DFT results

Crystal	System	Method	Remark	log10 of the first-order rate constant in s⁻¹ at 25 °C for a molecule adjacent to the bond	log10 of the rate in s⁻¹, normalized per bond, at the equilibrium gas loading for 1 bar and 25 °C
amorphous SiO2 of low density	reaction Si-O + HCl → Si-Cl + H-O of one molecule with one Si-O bond, at one 1.62 Å bond picked as typical, with the attacked Si bonded to 4 O, and the leaving O to 2 Si at an angle of 123° to the bond	transition-state theory on r²SCAN+rVV10	not checked against measurements; the glass is a bond-switching model; may be several orders of magnitude too high; rough, as the saddle's unstable mode wasn't resolved; no tunnelling or back reaction	-26.6	-27.8